First-principles data

ωB97M-V/SMD//B3LYP-D4 run on aqueous cleavage of the Si-O bond of Si(OSi(OH)3)2(OH)-OSi(OH)3 (a cluster model of SiO2) by HF, associative pathway, 3 additional explicit waters, etchant concentration 1 mol/L (remark: this method missed its lab check) finished: free energy of the pre-reaction complex with respect to the isolated reactants at 25 °C = 14.7 kJ mol⁻¹, Gibbs free energy of the first transition state (Si-F bond formation and H transfer) relative to the separated reactants at 25 °C = 61.1 kJ mol⁻¹, Gibbs free energy of the intermediate (adduct) relative to the separated reactants at 25 °C = 53.2 kJ mol⁻¹, ΔG of the product complex vs. separated reactants (25 °C) = 7.8 kJ mol⁻¹
ωB97M-V/SMD//B3LYP-D4 run on the aqueous cleavage of the Si-O bond of Si(OSiH3)(OH)F-OSiH3 (a cluster model of SiO2) by acid hydrolysis with H3O⁺, 3 further explicit waters, etchant at 1 mol/L, associative path (remark: this method missed its lab check; probably too high, as the hydronium must stay beside the bond) finished: free energy of the pre-reaction complex with respect to the isolated reactants at 25 °C = 39.2 kJ mol⁻¹, free energy of the Si–O bond-forming transition state TS1 relative to the isolated reactants at 25 °C = 65.3 kJ mol⁻¹, free-energy difference at 25 °C (first intermediate, an adduct, minus separated reactants) = 64.6 kJ mol⁻¹, Gibbs energy ΔG at 25 °C of transition state 2 (2 hydrogen transfers) referenced to infinitely separated reactants = 83.0 kJ mol⁻¹, second-intermediate free energy referenced to the free reactants (adduct, 25 °C) = 78.5 kJ mol⁻¹, ΔG‡ for Si-O bond cleavage via TS3 measured from the separated reactants at 25 °C = 78.9 kJ mol⁻¹